Computed values

- Fe2CaO4 in P-6: r2SCAN+U heat of formation -2.1 eV/atom; vs measured: Fe2CaO4 (Pnma): formation enthalpy = -363.37 kcal/mol (298 K)
- BiCaS2I in C2/m: vdW-DF-cx heat of formation -1.2 eV/atom
- Ni3Zr in R-3m: GGA-PBE heat of formation -0.5 eV/atom
- MnNbAs in Pnma: LDA heat of formation -0.5 eV/atom
- Gd2GeCl2 in P-3m1: r2SCAN+rVV10 heat of formation -1.9 eV/atom
- Lu2HgF8 in C2/m: GGA-PBEsol heat of formation -3.3 eV/atom
- LiH in P63/mmc: GGA-PBE heat of formation -0.4 eV/atom; vs measured: LiH (rock-salt, Fm-3m): formation enthalpy = -21.6 kcal/mol
- Re3CrB2 in Cmcm: r²SCAN heat of formation -0.3 eV/atom